Computed values

Q: What does DFT (PBEsol) give for K2Ca2I5Br in Amm2?
A: The longitudinal speed of sound in a polycrystal is 2.707 km/s, the transverse speed of sound in a polycrystal is 1.471 km/s and the elastic Debye temperature is 146.0 K.

Q: What does DFT (PBEsol) give for HfCo3B in Pm-3m, cubic?
A: The longitudinal speed of sound in a polycrystal is 5.966 km/s, the transverse speed of sound in a polycrystal is 3.232 km/s and the elastic Debye temperature is 481.7 K.

Q: What does SevenNet-l3i5 (machine-learned potential) give for La2AuGe in Fm-3m?
A: The longitudinal speed of sound in a polycrystal is 3.170 km/s, the transverse speed of sound in a polycrystal is 1.287 km/s and the elastic Debye temperature is 144.6 K.

Q: What does DFT (PBEsol) give for La6Te4SO in C2/m, monoclinic?
A: The longitudinal speed of sound in a polycrystal is 4.080 km/s, the transverse speed of sound in a polycrystal is 2.180 km/s and the elastic Debye temperature is 238.6 K.

Q: What does r2SCAN meta-GGA give for HgZn4TeS4 in P1?
A: The longitudinal speed of sound in a polycrystal is 4.428 km/s, the transverse speed of sound in a polycrystal is 2.308 km/s and the elastic Debye temperature is 273.3 K.

Task: estimate the DFT (PBEsol) result for Be2Al2Si2P5N in P1.
Answer: longitudinal speed of sound in a polycrystal 8.420 km/s, transverse speed of sound in a polycrystal 4.877 km/s and elastic Debye temperature 642.4 K

Task: estimate the DFT-LDA result for SnSi5C6 in Pmm2.
Answer: longitudinal speed of sound in a polycrystal 10.21 km/s, transverse speed of sound in a polycrystal 6.329 km/s and elastic Debye temperature 935.5 K

Task: estimate the PET-OMat-S (machine-learned potential) result for Rh7Ga in Fm-3m, cubic.
Answer: longitudinal speed of sound in a polycrystal 5.752 km/s, transverse speed of sound in a polycrystal 3.191 km/s and elastic Debye temperature 438.5 K

Task: estimate the HSE06 hybrid DFT result for Cr3MoRu2 in R-3m, rhombohedral.
Answer: longitudinal speed of sound in a polycrystal 6.838 km/s, transverse speed of sound in a polycrystal 3.575 km/s and elastic Debye temperature 510.3 K

Q: What does PET-OMAD-S (machine-learned potential) give for Cr3Si-type Zr3Hg?
A: The longitudinal speed of sound in a polycrystal is 4.399 km/s, the transverse speed of sound in a polycrystal is 2.407 km/s and the elastic Debye temperature is 289.8 K.

Q: What does PET-OMAD-S (machine-learned potential) give for RuRh7 in Fm-3m, cubic?
A: The longitudinal speed of sound in a polycrystal is 6.436 km/s, the transverse speed of sound in a polycrystal is 3.796 km/s and the elastic Debye temperature is 526.4 K.

Task: estimate the DFT (PBEsol) result for Zn3AsBrCl2 in Pm.
Answer: longitudinal speed of sound in a polycrystal 3.316 km/s, transverse speed of sound in a polycrystal 1.774 km/s and elastic Debye temperature 201.2 K

Task: estimate the DFT (PBEsol) result for ScNbAl4 in F-43m.
Answer: longitudinal speed of sound in a polycrystal 7.786 km/s, transverse speed of sound in a polycrystal 4.873 km/s and elastic Debye temperature 627.4 K

Task: estimate the DFT (PBEsol) result for FeIr2Rh in I-4m2, tetragonal.
Answer: longitudinal speed of sound in a polycrystal 5.495 km/s, transverse speed of sound in a polycrystal 3.178 km/s and elastic Debye temperature 443.8 K

Q: What does DFT (PBEsol) give for GaAl4Sb5 in Cm?
A: The longitudinal speed of sound in a polycrystal is 4.540 km/s, the transverse speed of sound in a polycrystal is 2.559 km/s and the elastic Debye temperature is 275.7 K.

Q: What does PET-MAD-S 1.6 (machine-learned potential) give for SrCaPtZn in F-43m?
A: The longitudinal speed of sound in a polycrystal is 3.421 km/s, the transverse speed of sound in a polycrystal is 1.798 km/s and the elastic Debye temperature is 206.7 K.